V_O with added N near the a-ZrO2/a-SiO2 interface, at a depth of 1.2 Å in amorphous ZrO2 from interface 1; DFT-HSE06 (remark: one site in one model; not checked against measurements); binding energy (positive if bound) relative to a free N atom (charge 0 before and after): 5.56 eV; binding energy (positive if bound) relative to a free N atom (Fermi level at the CBM of amorphous ZrO2): 8.74 eV